First-principles data

## Rh4Sn5 (Fmmm, orthorhombic)
DFT-r2SCAN results
ΔHf: -0.42 eV/atom

## ScMoSi (Pnma, orthorhombic)
DFT-r2SCAN results
compression modulus: 150 GPa

## Mn3Ni2RhP3 (Amm2, orthorhombic)
DFT-r2SCAN results
density of states at the Fermi level: 0.34 per eV per atom

## C12H16Cl2CuN4O4 (P21/c, monoclinic)
r²SCAN+rVV10 shifted to the HSE06 gap results
zero-frequency electronic refractive index: 1.68
ε∞: 2.83
RI at 589 nm: 1.71
zero-frequency electronic birefringence Δn(0): 0.266
birefringence Δn at 589 nm: 0.284
Abbe number: 40